Compound & Symmetry & measured & Theory & Result \\
\hline
Hf$_{3}$Sn$_{2}$C$_{2}$ & P$\bar{3}$m1, #164 & - & GGA-PBEsol & mass density 11.18 g/cc; E$_{compound}$ − E$_{competing}$ phases 35 meV atom⁻¹; DOS at E$_{F}$ 0.20 per eV per atom \\
Mn2Rh2Sb & P4/nmm & - & GGA-PBEsol & mass density 9.54 g/cc; DOS at E$_{F}$ 0.62 per eV per atom \\
Sc18Sn4N17 & R-3m & - & r2SCAN+rVV10 & mass density 4.96 g/cc; E$_{compound}$ − E$_{competing}$ phases 24 meV atom⁻¹; cohesive energy of the solid 6.38 eV atom⁻¹; DOS at E$_{F}$ 0.16 per eV per atom \\
CsSi$_{21}$As$_{3}$ & Pm, #6 & - & r²SCAN & mass density 2.70 g/cc; E$_{compound}$ − E$_{competing}$ phases 55 meV atom⁻¹; cohesive energy of the solid 4.33 eV atom⁻¹; DOS at E$_{F}$ 0.14 per eV per atom \\
ScZrBi$_{2}$ & R$\bar{3}$m, #166 & - & r2SCAN+rVV10 & mass density 8.68 g/cc; E$_{compound}$ − E$_{competing}$ phases 92 meV atom⁻¹; cohesive energy of the solid 4.42 eV atom⁻¹; DOS at E$_{F}$ 0.63 per eV per atom \\
Ti$_{29}$N$_{35}$ & P$\bar{1}$, #2 & - & OFR2 & mass density 4.90 g/cc; DOS at E$_{F}$ 0.28 per eV per atom \\
LaPt$_{3}$ & Pm$\bar{3}$m, #221 & - & r²SCAN & mass density 16.07 g/cc; E$_{compound}$ − E$_{competing}$ phases 141 meV atom⁻¹; cohesive energy of the solid 6.13 eV atom⁻¹; DOS at E$_{F}$ 0.58 per eV per atom \\
Nb$_{4}$MoSi$_{3}$ & I4/mcm, #140 & - & r²SCAN & mass density 7.34 g/cc; E$_{compound}$ − E$_{competing}$ phases 10 meV atom⁻¹; cohesive energy of the solid 6.34 eV atom⁻¹; DOS at E$_{F}$ 0.61 per eV per atom \\
RhPt$_{5}$Cu$_{2}$Al$_{2}$ & Amm2, #38 & - & r²SCAN & mass density 15.04 g/cc; E$_{compound}$ − E$_{competing}$ phases 35 meV atom⁻¹; cohesive energy of the solid 5.47 eV atom⁻¹; DOS at E$_{F}$ 0.39 per eV per atom \\
half-Heusler ScNiSb & F-43m & - & r2SCAN+rVV10 & mass density 6.74 g/cc; E$_{compound}$ − E$_{competing}$ phases -239 meV atom⁻¹; cohesive energy of the solid 4.97 eV atom⁻¹ \\
KTiON & I2$_{1}$2$_{1}$2$_{1}$, #24 & - & r²SCAN & mass density 2.92 g/cc; cohesive energy of the solid 5.29 eV atom⁻¹ \\
CsFeO$_{2}$ & P2$_{1}$3, #198 & - & GGA-PBEsol & mass density 5.09 g/cc; E$_{compound}$ − E$_{competing}$ phases -106 meV atom⁻¹ \\
KBaPbF5 & P3m1 & - & r2SCAN+U & mass density 4.88 g/cc \\
Hf2FeCo5B2 & P4/mbm & - & r²SCAN & mass density 10.71 g/cc; E$_{compound}$ − E$_{competing}$ phases 32 meV atom⁻¹; cohesive energy of the solid 5.78 eV atom⁻¹; DOS at E$_{F}$ 0.30 per eV per atom \\
Tm & Fm-3m & Tm (hexagonal, P63/mmc): density 9.33 g/cm³ (293 K) & r²SCAN & mass density 9.32 g/cc; DOS at E$_{F}$ 1.49 per eV per atom \\
AgBi2O2(PO4) & Pna21 & - & r2SCAN+rVV10 & mass density 7.58 g/cc; E$_{compound}$ − E$_{competing}$ phases 12 meV atom⁻¹; cohesive energy of the solid 4.54 eV atom⁻¹ \\
LiYMgN$_{2}$ & P3m1, #156 & - & r²SCAN & mass density 4.10 g/cc; E$_{compound}$ − E$_{competing}$ phases 29 meV atom⁻¹; cohesive energy of the solid 4.62 eV atom⁻¹ \\
LiCo$_{34}$BO$_{36}$ & Pm, #6 & - & r2SCAN+U & mass density 5.14 g/cc; E$_{compound}$ − E$_{competing}$ phases 19 meV atom⁻¹ \\
YCoWO6 & Pna21 & - & r²SCAN & mass density 7.17 g/cc; E$_{compound}$ − E$_{competing}$ phases 28 meV atom⁻¹; cohesive energy of the solid 6.29 eV atom⁻¹ \\
BaAg$_{2}$TiS$_{4}$ & I222, #23 & - & r²SCAN & mass density 4.55 g/cc; E$_{compound}$ − E$_{competing}$ phases 1 meV atom⁻¹; cohesive energy of the solid 4.29 eV atom⁻¹ \\
Hf9Si8N16 & C2/m & - & r²SCAN & mass density 8.28 g/cc; E$_{compound}$ − E$_{competing}$ phases 144 meV atom⁻¹; cohesive energy of the solid 6.57 eV atom⁻¹; DOS at E$_{F}$ 0.15 per eV per atom \\
LiAlSnSiN$_{4}$ & I$\bar{4}$, #82 & - & r²SCAN & mass density 4.40 g/cc; E$_{compound}$ − E$_{competing}$ phases 23 meV atom⁻¹; cohesive energy of the solid 4.98 eV atom⁻¹ \\
Ba3YPd4 & P21/m & - & r²SCAN & mass density 6.74 g/cc; E$_{compound}$ − E$_{competing}$ phases 49 meV atom⁻¹; cohesive energy of the solid 3.95 eV atom⁻¹; DOS at E$_{F}$ 0.40 per eV per atom \\
Th$_{2}$CdZnAs$_{2}$N$_{2}$ & Pccm, #49 & - & r2SCAN+rVV10 & mass density 8.75 g/cc; E$_{compound}$ − E$_{competing}$ phases 5 meV atom⁻¹; cohesive energy of the solid 5.23 eV atom⁻¹ \\
Cs$_{2}$MgAgAs & Cmcm, #63 & - & r²SCAN & mass density 4.42 g/cc; cohesive energy of the solid 2.22 eV atom⁻¹; DOS at E$_{F}$ 0.07 per eV per atom \\
MgIn$_{2}$(P$_{2}$S$_{6}$)$_{2}$ & P2, #3 & - & r2SCAN+rVV10 & mass density 3.01 g/cc; E$_{compound}$ − E$_{competing}$ phases 1 meV atom⁻¹; cohesive energy of the solid 3.67 eV atom⁻¹ \\
Ti$_{15}$TeO$_{32}$ & Fmm2, #42 & - & r²SCAN & mass density 4.43 g/cc; E$_{compound}$ − E$_{competing}$ phases 38 meV atom⁻¹; cohesive energy of the solid 6.55 eV atom⁻¹ \\
ScZrC$_{2}$ & R$\bar{3}$m, #166 & - & r²SCAN & mass density 5.13 g/cc; E$_{compound}$ − E$_{competing}$ phases 138 meV atom⁻¹; cohesive energy of the solid 6.90 eV atom⁻¹; DOS at E$_{F}$ 0.48 per eV per atom \\
Li$_{2}$ZnTi$_{3}$O$_{8}$ & P2$_{1}$3, #198 & Li2ZnTi3O8 (ordered spinel, P4332): density 3.97 g/cm³ (X-ray density) & GGA-PBEsol & mass density 4.03 g/cc; E$_{compound}$ − E$_{competing}$ phases -11 meV atom⁻¹ \\
Sr$_{3}$Yb$_{2}$As$_{3}$ & P6$_{3}$/mcm, #193 & - & r2SCAN+rVV10 & mass density 6.13 g/cc; E$_{compound}$ − E$_{competing}$ phases 65 meV atom⁻¹; cohesive energy of the solid 3.69 eV atom⁻¹ \\
Rb9NaCu2O6 & C2/m & - & r²SCAN & mass density 3.93 g/cc; E$_{compound}$ − E$_{competing}$ phases 42 meV atom⁻¹; cohesive energy of the solid 2.91 eV atom⁻¹ \\
BaLaPd4GeSi3 & P4/mmm & - & r²SCAN & mass density 7.17 g/cc; E$_{compound}$ − E$_{competing}$ phases 45 meV atom⁻¹; cohesive energy of the solid 4.83 eV atom⁻¹; DOS at E$_{F}$ 0.54 per eV per atom \\